DFT results

InN, As interstitial defect | DFT-HSE06 (remark: a lower state may be missing; a further charge may be stable; this method missed its lab check) | upper limit of the stable charge-state range: 3 e | lowest stable defect charge state: 0.00 e
rutile SnO2 (space group P4_2/mnm, #136), Mn interstitial defect | r2SCAN with HSE06 band edges (remark: a lower state may be missing; a further charge may be stable) | upper limit of the stable charge-state range: 4 e | lowest stable defect charge state: 1 e
In3AlAs4 (space group P-43m, #215), Na interstitial defect, alloy with an ordered atomic arrangement | DD-RSH-CAM (remark: a lower state may be missing; this method missed its lab check) | upper limit of the stable charge-state range: 1 e | lowest stable defect charge state: 0.00 e
4H-SiC (space group P6_3mc, #186), substitutional Cu on the Si site, at the 2b Wyckoff position with 4 C nearest neighbours, average distance 1.89 Å | DD-RSH-CAM (remark: this method missed its lab check) | upper limit of the stable charge-state range: 1 e | lowest stable defect charge state: -2 e
t-ZrO2, substitutional Ba on the Zr site | DFT-HSE06 (remark: a further charge may be stable) | upper limit of the stable charge-state range: 0.00 e | lowest stable defect charge state: -2 e
MgO, substitutional Zn on the Mg site | r2SCAN with HSE06 band edges | upper limit of the stable charge-state range: 1 e | lowest stable defect charge state: 0.00 e
2H-MoSe2 (space group P6_3/mmc, #194), substitutional Nb on the Mo site | DD-RSH-CAM (remark: this method missed its lab check) | upper limit of the stable charge-state range: 0.00 e | lowest stable defect charge state: -1 e
2H-WSe2, Na interstitial defect | DFT-HSE06 (remark: a lower state may be missing; this method missed its lab check) | upper limit of the stable charge-state range: 1 e | lowest stable defect charge state: 0.00 e
GaN, Ti interstitial defect | DFT-HSE06 (remark: a lower state may be missing; a further charge may be stable; this method missed its lab check) | upper limit of the stable charge-state range: 4 e | lowest stable defect charge state: 0.00 e
AlN, substitutional Pb on the Al site | DFT-HSE06 (remark: this method missed its lab check) | upper limit of the stable charge-state range: 1 e | lowest stable defect charge state: -1 e
rhombohedral GeTe, substitutional Re on the Ge site | r2SCAN+rVV10 with HSE06 band edges (remark: a charge may not be stable; this method missed its lab check) | upper limit of the stable charge-state range: 2 e
BN (space group F-43m), La on B's site | DD-RSH-CAM | upper limit of the stable charge-state range: 2 e | lowest stable defect charge state: 0.00 e
InAl7N8 (space group Cm, #8), substitutional C on the Al site, ordered alloy, Wyckoff position 4b, coordinated by 4 N at an average distance of 1.89 Å | r2SCAN with HSE06 band edges (remark: this method missed its lab check) | upper limit of the stable charge-state range: 1 e | lowest stable defect charge state: -1 e
ZnInGaO4 (space group R3m, #160), substitutional Be on the Zn site | r2SCAN with HSE06 band edges (remark: a further charge may be stable) | upper limit of the stable charge-state range: 3 e | lowest stable defect charge state: 0.00 e
trigonal LiNbO3, substitutional Mo on the Li site | DD-RSH-CAM | upper limit of the stable charge-state range: 5 e | lowest stable defect charge state: -1 e
Si2ON2 (space group Cmc2_1, #36), substitutional B on the N site | DD-RSH-CAM (remark: a further charge may be stable) | upper limit of the stable charge-state range: 4 e | lowest stable defect charge state: -2 e
LiNbO3-type LiTaO3, Ar interstitial defect | DD-RSH-CAM (remark: the carriers may be the host's own; a lower state may be missing; the guest may have taken a host atom's site; this method missed its lab check) | upper limit of the stable charge-state range: 4 e | lowest stable defect charge state: 0.00 e
isolated Sn adatom on an unsupported 1T-SnS2 monolayer | dielectric-dependent range-separated hybrid r2SCAN | largest stable q (signed): 2 e | lowest thermodynamically stable charge state: 0.00 e
AlAs, substitutional K on the Al site | DD-RSH-CAM | upper limit of the stable charge-state range: 1 e | lowest stable defect charge state: -2 e
rhombohedral BaTiO3, F interstitial defect | r2SCAN with HSE06 band edges (remark: a lower state may be missing; the guest may have taken a host atom's site) | upper limit of the stable charge-state range: 2 e
WO3 (space group P2_1/c, #14), P interstitial defect | r2SCAN with HSE06 band edges (remark: a lower state may be missing; a charge may not be stable; a further charge may be stable) | upper limit of the stable charge-state range: 5 e
B-Ta2O5 (space group C2/c), interstitial Cu | DD-RSH-CAM (remark: a further charge may be stable; a lower state may be missing; this method missed its lab check) | upper limit of the stable charge-state range: 3 e | lowest stable defect charge state: 0.00 e
HfZrO4 (space group P2_1, #4), substitutional Mg on the Hf site, alloy with an ordered atomic arrangement | r2SCAN with HSE06 band edges (remark: the carriers may be the host's own; a charge may not be stable) | upper limit of the stable charge-state range: 2 e
zinc-blende CdS (space group F-43m), Sn on S's site | r2SCAN with HSE06 band edges (remark: a further charge may be stable) | upper limit of the stable charge-state range: 4 e | lowest stable defect charge state: -1 e